elementary step SiBr₃Cl* + * → SiBr₃* + Cl* on tetragonal MoSi₂(112) with Si termination | rev-vdW-DF2 (remark: this method missed its lab check) | forward activation barrier from the adsorbed reactant 0.60 eV | E_TS − E(gas-phase reactant) 0.07 eV